Calculations on tetrakis(ethylmethylamido)hafnium adsorbed on methylated amorphous SiO₂ with 2.8 × 10¹⁴ Si-CH₃/cm² and 1.4 × 10¹⁴ OH/cm² (SiOCH model) (surface cell area 1.45 nm²) with r²SCAN+rVV10 (remark: one patch of a glass that a learned potential made; the slab may have a lower form) yield a difference in cell dipole moment, after minus before adsorption (positive if its positive end points outward) of 0.39 e Å, a zero-point energy (ZPE) contribution to the adsorption energy of 0.05 eV and an entropy change on adsorption (harmonic approximation, 250 °C, 1 bar) of -240 J/(mol K).
With r²SCAN+rVV10, we obtain for MoCl5 adsorbed on amorphous Si3N4 with 4.3 NH2 and 4.3 NH per nm² (1.16 nm² cell) (remark: includes a surface proton's move; one patch of a glass that a learned potential made; the slab has a lower form) a difference in cell dipole moment, after minus before adsorption (positive if its positive end points outward) of -1.45 e Å, a zero-point energy (ZPE) contribution to the adsorption energy of 0.08 eV and an entropy change on adsorption (harmonic approximation, 250 °C, 1 bar) of -201 J/(mol K).